First-principles data

O12TeW3 [R-3, rhombohedral]; DFT (r2SCAN) (remark: doubtful: two programs disagree under PBEsol); mean distance to the nearest neighbour: 1.901 Å
Ra2MgF6 [I4/mmm]; DFT-PBEsol; volume: 16 Å³/atom
Co2GaOs2 [Cm, monoclinic]; DFT-PBEsol; density: 15.28 g/cm³; mean distance to the nearest neighbour: 2.502 Å; lattice constant a: 8.187 Å; lattice constant b: 3.664 Å; lattice constant c: 5.742 Å; β of the conventional cell: 134.2 °
monoclinic InNbO4, substitutional sulfur impurity at the oxygen site (next to 1 Nb), 1 in 16; hybrid DFT (HSE06); computed widest gap near the Fermi level: 3.864 eV; computed gap between filled and empty levels: 3.864 eV
AlGa2Ir3 [P4/mmm, tetragonal], substitutional indium impurity at the gallium site, 1 in 8; DFT-PBEsol; substitution energy: 1.1 eV
RbCdCO3F [P-6c2], Na substituting for Rb, 1 in 6; DFT (r2SCAN); substitution energy: 0.6 eV
ZrSnS2Te2 [P3m1], W substituting for Sn (next to 6 Te), 1 in 8; hybrid DFT (HSE06); density of states within about 0.4 eV of the Fermi level: 0.271 states/eV per atom
AsAt3P2Sr6 [C2/m, monoclinic]; BEEF-vdW; bulk modulus: 27 GPa
Au2Ge2La [Fmmm, orthorhombic]; r2SCAN-L; computed band gap: 0.0 eV
Cr2N5Zr3 [C2/m, monoclinic]; hybrid DFT (HSE06); density of states within about 0.4 eV of the Fermi level: 0.261 states/eV per atom; spin polarisation near the Fermi level: 8.54 %; largest spin moment on one atom: 2.691 μB
Ti2MnIr2NiAl2 [P-4m2], Ag substituting for Ni, 1 in 4; DFT (r2SCAN); lattice constant a: 4.230 Å; lattice constant c: 6.071 Å; mean distance from the doped site to its 8 nearest neighbours: 2.673 Å; change in volume per atom: 1.553 %
Nb2VMoCr8 [P-4m2]; DFT-PBEsol; volume: 13 Å³/atom
Sr2CuO2ClBr [I4mm], (100) surface, 7.9 Å film; hybrid DFT (HSE06); computed band gap: 0.0 eV
Au2TiZn2 [Cmcm, orthorhombic]; DFT-PBEsol; bulk modulus: 143 GPa
CdSe2Te3Zn4 [R3m, rhombohedral], (11-20) slab, 8.4 Å film; DFT-PBEsol; computed band gap: 1.7 eV
InAl3P2As2 [R3m], (11-20) surface, 8.0 Å film; hybrid DFT (HSE06); surface energy: 0.8 J/m2